Simulation summary

## Mg<sub>3</sub>Ni<sub>2</sub>Ga<sub>3</sub> (Cmcm)
DFT (r2SCAN) results
formation enthalpy: -0.28 eV atom⁻¹

## Ti<sub>2</sub>In (Cmcm)
DFT (r2SCAN) results
formation enthalpy: -0.22 eV atom⁻¹

## Li<sub>2</sub>Sr<sub>3</sub>Mg<sub>2</sub>Bi<sub>4</sub> (P-3m1)
r2SCAN+rVV10 results
formation enthalpy: -0.89 eV atom⁻¹

## PuOCl (plutonium oxychloride) (P4/nmm)
r2SCAN+U results
formation enthalpy: -3.19 eV atom⁻¹
experiment: formation enthalpy -219.7 kcal/mol (298 K)

## SrAg<sub>4</sub>Ge<sub>2</sub> (Cmmm)
DFT (r2SCAN) results
formation enthalpy: -0.22 eV atom⁻¹

## Ca2HgSn (Fm-3m)
DFT (r2SCAN) results
formation enthalpy: -0.73 eV atom⁻¹

## MgTaMn<sub>4</sub> (F-43m)
DFT (r2SCAN) results
formation enthalpy: 0.09 eV atom⁻¹

## Hf6RhTe2 (P-62m)
DFT (r2SCAN) results
formation enthalpy: -0.58 eV atom⁻¹